monoclinic double perovskite NbInSr2O6, In_{Sr} by r²SCAN with HSE06 band edges -> (-1/+1) thermodynamic transition level above the valence band edge 3.55 eV, (-1/+1) thermodynamic transition level below the conduction band edge 1.73 eV
Ag2CdSnSe2S2 (space group Fmm2), neutral Ag vacancy, Ag-rich by r²SCAN+rVV10 -> formation energy without structural relaxation 0.96 eV
ordered Sc0.25Ga0.75N (space group #8), N_{i} by r²SCAN with HSE06 band edges -> (+1/+2) thermodynamic transition level above the valence band edge 1.30 eV, (+1/+2) thermodynamic transition level below the conduction band edge 2.09 eV, (-1/0) thermodynamic transition level above the valence band edge 2.14 eV, (-1/0) thermodynamic transition level below the conduction band edge 1.25 eV
half-Heusler SnPtZr (100) surface, ZrSn termination above Pt, from the bulk band edges by r²SCAN -> electron affinity χ 3.29 eV
CuZn2AlS4 (space group I-42m), Zn vacancy by HSE06 (remark: further charges may be stable) -> (-1/0) thermodynamic transition level above the valence band edge 0.47 eV, (-1/0) thermodynamic transition level below the conduction band edge 2.61 eV, (-2/-1) thermodynamic transition level above the valence band edge 0.96 eV, (-2/-1) thermodynamic transition level below the conduction band edge 2.12 eV
CrThS3 (space group Pnma), (100) surface, ending in 2 S over Th and S, from the bulk band edges by r²SCAN -> electron affinity χ 4.36 eV
cobalt monogermanide (CoGe) (space group #62), (001) slab, Ge termination above Co by r²SCAN -> Co magnetic moment (topmost sites, within atomic spheres) 1.05 Bohr magnetons
Ba2Hf3O8 (barium hafnium oxide) (space group #12), hole self-trapping by r²SCAN -> EST 0.82 eV, energy level above the valence band maximum 2.20 eV, lattice deformation energy 1.38 eV
MgTiN2 (magnesium titanium nitride) (space group #166), (10-110) slab, N termination above MgTi by r²SCAN -> mean tensile surface stress (τ11 + τ22)/2 -0.7 N/m
Ag2CdSiS4 (space group Pmn21), Cd on Ag's site, in the growth that favours it most by r²SCAN with HSE06 band edges -> charge-state +1 formation energy (EF at the VB maximum) -0.66 eV, charge-state 0 formation energy (EF at the VB maximum) 1.51 eV, charge-state -1 formation energy (EF at the VB maximum) 3.85 eV
RhSr2SbO6 (space group #14), N_{O}, Wyckoff site 4e at 0.32, 0.01, 0.26, growth conditions giving the lowest defect formation energy by r²SCAN with HSE06 band edges (remark: further charges may be stable) -> charge-state 0 formation energy (EF at the VB maximum) 3.36 eV, charge-state -1 formation energy (EF at the VB maximum) 5.06 eV
Al4GeO8 (space group #12), Cr_{Al}, Wyckoff position 4i (0.46, 0, 0.29), at the chemical potential limit that most favours the defect by r²SCAN with HSE06 band edges -> charge-state +3 formation energy (EF at the VB maximum) -1.71 eV, charge-state +2 formation energy (EF at the VB maximum) -1.65 eV, charge-state +1 formation energy (EF at the VB maximum) -0.88 eV, charge-state 0 formation energy (EF at the VB maximum) 1.94 eV, charge-state -1 formation energy (EF at the VB maximum) 6.54 eV, charge-state -2 formation energy (EF at the VB maximum) 12.89 eV